Calculated properties

At the r2SCAN level, NiRhAs (P4/nmm) shows a magnetic moment of 0.00 μB/atom.
According to r2SCAN, a (101)-oriented InS surface (Pnnm) has an ionization potential of 5.58 eV.
According to r2SCAN, a (111)-oriented In3Pd2Mg surface (Fd-3m) has a work function of 4.04 eV.
At the r2SCAN level, Ni3O4 (Fd-3m) shows a largest atomic moment of 1.70 μB, a magnetisation of 0.00 T, a size of the spin polarisation at Fermi level of 100 % and a lead of parallel spins over the best other order of -279 meV per magnetic atom.
According to r2SCAN, the (010) surface of SrTh3As4 (Pmmm) (remark: on the ThAs side of (010), next to Th) has a barrier to splitting adsorbed CO2 in r2SCAN of 1.17 eV, an energy of CO2's fragments side by side in r2SCAN of -1.05 eV and a transition-state energy for splitting CO2 in r2SCAN of -0.73 eV.
At the HSE06 level, PrSbO4 (P21/c) (remark: 4f levels left out) shows a theoretical least direct gap of 4.13 eV and a theoretical band gap with spin-orbit coupling of 4.10 eV.
At the r²SCANh level, RuSn15Mg16O48 (R3) shows a density of 5.66 g/cm³ and an energy above competing phases of 17 meV/atom.
At the r²SCAN+U ΔSCF, scaled to measurement level, H-type La2Si2O7 (P-1) shows an estimated energy of Ce³⁺'s lowest 4f-5d absorption of 3.74 eV.
According to DD-r²SCANH with spin-orbit coupling, CuLuSrS3 (Cmcm) has an excess of the least direct gap over the band gap by DD-r2SCANH of 0.22 eV.
At the r²SCAN+rVV10 level, Sn2GaAs (I-42d) shows a bulk modulus of 53 GPa.
At the r2SCAN level, RbZn11 (I41/amd) shows a volume of 16.5 Å³/atom.
According to RPBE, a (310)-oriented Ag2Eu3 surface (P4/mbm) (remark: relaxed again to a volume 8% larger than its try's) has an adsorption energy of N by RPBE of -1.42 eV.
According to the study of doping limits (r²SCAN+rVV10, against HSE06's band edges), LaBiOTe2 (P4/nmm) has a n-type doping limit below the conduction-band bottom of -0.16 eV.
At the r2SCAN level, Hf3Ti2Ge3 (P63/mcm) shows a volume of 17.6 Å³/atom.
At the GW (G0W0@r²SCAN) level, ordered Sn0.75Ge0.25O2 (Immm) (start: r²SCAN) shows a theoretical band gap of 3.37 eV.
According to RPBE, a (100)-oriented Th6Mn23-type Fe23Y6 surface has an adsorption energy of O by RPBE of -2.682 eV.
According to r²SCAN+D4, VSCl (Pmmn) has a volume of 20.2 Å³/atom.
At the G0W0@r²SCAN (with r²SCAN's spin-orbit coupling added) level, ZrScTlSe5 (Cmcm) shows a theoretical least direct gap by G0W0 with spin-orbit coupling of 1.46 eV and a theoretical excess of the least direct gap over the band gap by G0W0 with spin-orbit coupling of 0.02 eV.
At the r2SCAN level, GaCo4Mn3 (I4/mmm) shows a density of 8.33 g/cm³ and a cohesive energy of 4.07 eV/atom.
According to the study of a defect (r²SCAN, against HSE06's band edges), lutetium on the zirconium site in Zr3O3N2 (Cmcm) has a defect's formation energy in mid-gap, under the growth that favours it of 1.37 eV.
According to r2SCAN, a (110)-oriented AlZnTa surface (Amm2) has a surface energy of 2.20 J/m2.
At the HSE06+D3 level, wurtzite LiBr shows a formation energy of -1.72 eV/atom. When LiBr (NaCl type, Fm-3m) is measured, the formation enthalpy is -83.9 kcal/mol (298 K).
According to r2SCAN, TcHf2Si2 (P4/mbm) has a volume of 16.3 Å³/atom.
At the HSE06 level, alpha-GeTe shows a theoretical least direct gap of 0.95 eV and a theoretical band gap with spin-orbit coupling of 0.68 eV. Experiment gives it an optical gap of 0.8 eV (crystalline, approximate absorption edge, probably Burstein-shifted above the true gap).